Computed values

Hf₂NiCu₃Ga₂ (space group P3m1), (112̄0) surface plane, slab thickness = 10.3 Å
functional: PBEsol
near-Fermi-level density of states (DOS, window half-width ≈ 0.2 eV): 0.622 states/eV per atom